First-principles data

We ran DFT-PBEsol on K2TeBr4I2 in I4/mmm and found that its mean electronic relative permittivity is 4.869 and its long-wavelength refractive index (mean over directions) is 2.207.
We ran PET-OMat-S (machine-learned potential) on Al3B2As5 in R3m (-2.4% biaxial strain in the (10-10) plane) and found that its energy relative to the unstrained cell is 13.24 meV/atom and its mean in-plane stress, positive in tension is -4.574 GPa.
When Cs2AgCl in R3m is calculated with WC (remark: doubtful: it includes the strain energy of another functional's geometry), the formation energy is -0.85 eV/atom.
When BaMnWO₆ in P312, No. 149 (+2% uniaxial strain along [11-20]) is calculated with PBEsol+U, the largest spin moment on one atom is 3.121 μB.